DFT results

At the r2SCAN on HSE06 geometries level, a hydrogen interstitial defect (H(i)) in beta-trisilicon tetranitride (P63/m) (charge 0, spin 1/2, about C3h symmetry, nucleus: Si with 4 N at 1.73 to 1.74 Å, 3.06 Å from the atom with the most spin, mean of 6 alike) (remark: this charge is never the stable one) shows a Voronoi spin population of the atom of 0.000 electrons.
According to DD-PBE0 on HSE06 geometries, interstitial silicon (Si(i)) in elemental silicon (charge -1, spin 1/2, about C2v symmetry, nucleus: Si with 4 Si at 2.35 to 2.37 Å, 5.25 Å from the atom with the most spin, mean of 4 alike) (remark: probably depends on the cell's size; sensitive to the k-mesh) has a Voronoi spin population of the atom of 0.016 electrons.
According to HSE06 hybrid DFT, a vacancy–vacancy defect pair (VC–VSi) in 3C-carborundum (3C polytype, charge +1, spin 3/2, about C3v symmetry, nucleus: Si with 4 C at 1.88 to 1.89 Å, 4.61 Å from the atom with the most spin, mean of 6 alike) (remark: a state with opposed spins is lower; not HSE06's ground state) has a Voronoi spin population of the atom of 0.007 electrons, a net s-electron spin within the atom's projector augmented-wave sphere of 0.001 electrons, a p-orbital spin population in the atom's PAW sphere of 0.003 electrons and an atomic d spin population ρ_d (PAW sphere) of 0.001 electrons.
At the HSE06 hybrid DFT level, a carbon–silicon defect pair (CO–SiHf) in monoclinic hafnium(IV) oxide (P21/c) (charge +3, spin 1/2, on the O site with 3 Hf at a mean 2.08 Å, about C1 symmetry, nucleus: Si with 4 O at 1.71 to 1.83 Å and 1 C at 1.84 Å, part of the defect, 1.84 Å from the atom with the most spin) shows a Voronoi spin population of the atom of 0.025 electrons, a net s-electron spin within the atom's projector augmented-wave sphere of 0.006 electrons, a p-orbital spin population in the atom's PAW sphere of 0.009 electrons and an atomic d spin population ρ_d (PAW sphere) of 0.007 electrons.
At the r2SCAN on HSE06 geometries level, a nitrogen–hydrogen defect pair (N(O)–H(i)) in sinoite (disilicon dinitride oxide) (charge +1, spin 1/2, about Cs symmetry, nucleus: Si with 1 O at 1.62 Å and 3 N at 1.71 to 1.74 Å, 3.64 Å from the atom with the most spin, mean of 2 alike) shows a Voronoi spin population of the atom of -0.001 electrons.
At the r2SCAN on HSE06 geometries level, C on O's site next to C on Si's site in α-quartz SiO2 (P3221) (charge -1, spin 1/2, about C1 symmetry, nucleus: Si with 4 O at 1.65 to 1.75 Å and 1 C at 2.08 Å, 2.08 Å from the atom with the most spin) (remark: this charge is never the stable one) shows a Voronoi spin population of the atom of -0.007 electrons.